Simulation summary

At the HSE06+D3(BJ) level, C16H22O8 (space group P-1) (at 1 GPa) shows a lowest zone-centre optic mode frequency (negative when imaginary) of 54.69 cm⁻¹.
According to PET-OMAD-S+D3(BJ) (machine-learned potential), the cesium gold chloride Cs5AuCl4 (space group No. 12) has a lowest zone-centre optic mode frequency (negative when imaginary) of 29.44 cm⁻¹.